* orthorhombic LaYO3 in Pnma, -1.2% biaxial strain in the (001) plane: r2SCAN+D3(BJ)-ATM calculated band gap 4.96 eV
* Ca2TeI2 in R-3m, rhombohedral: HSE06 hybrid DFT calculated band gap 3.44 eV
* ZnHfN2 in P3m1, trigonal, uniaxially strained by +3% along [0001]: evGW0@r2SCAN calculated band gap 3.15 eV
* thortveitite (Sc2Si2O7): HSE06 hybrid DFT calculated band gap 6.41 eV
* tetragonal ZrO2, uniaxially strained by +3% along [100]: HSE06 hybrid DFT calculated band gap 5.57 eV; vs experiment: unstrained ZrO2 (tetragonal, P42/nmc): band gap 5.8 eV
* Ga2TeS in P-3m1, trigonal, sheared by +2.25% between the [1-100] and [0001] axes: DFT-LDA calculated band gap 0.57 eV
* BaSrAu2P2 in P-3m1, trigonal, using the BaSrAg2P2 cell parameters: HSE06 hybrid DFT calculated band gap 0.00 eV
* Ag8SF6 in R-3, rhombohedral, +1.5% (10-10) biaxial strain, out-of-plane dimension fixed: HSE06 hybrid DFT calculated band gap 1.13 eV
* Mg2CdZnSe2S2 in Cm, monoclinic: HSE06 hybrid DFT calculated band gap 2.78 eV
* Sr3SSe2 in Immm, orthorhombic: PBEsol+D3 calculated band gap 2.24 eV
* Mg4AsPN6 in Cm, monoclinic: HSE06 hybrid DFT calculated band gap 4.51 eV
* BaCuSb in P-6m2: CAM-B3LYP calculated band gap 2.74 eV
* CaLaAsTe in R3m, rhombohedral: r2SCAN meta-GGA calculated band gap 1.11 eV
* Ga4S4TeSe in Imm2, orthorhombic: HSE06 hybrid DFT calculated band gap 3.07 eV
* Pb2AlNbO6 in Fm-3m, cubic: Hartree-Fock calculated band gap 11.25 eV
* CsZnAs in P-6m2, hexagonal, using the CsZnP cell parameters: rMGGAC calculated band gap 1.15 eV
* KLaBaF6 in P3, trigonal: RS-DDH calculated band gap 11.53 eV
* MgSnCl6 in R-3, rhombohedral: r2SCAN+D3(BJ) calculated band gap 2.91 eV
* Ni2PtCo in P4/mmm, tetragonal: HSE06 hybrid DFT (remark: doubtful: the cell isn't fully relaxed) calculated band gap 0.00 eV
* Na2HgS2 in I4/mmm, tetragonal: DFT (PBEsol) calculated band gap 1.56 eV
* GaAl4BP6 in Cm, monoclinic: LC-ωPBE calculated band gap 6.38 eV
* MgCuCd2Se4 in I-42m, tetragonal: r2SCAN meta-GGA calculated band gap 0.00 eV
* LaZr3 in P-6m2, hexagonal: HISS+SOC calculated band gap 0.00 eV
* AgCu2Al in Ama2, orthorhombic, using the AgCu2Sn cell parameters: HSE06 hybrid DFT calculated band gap 0.00 eV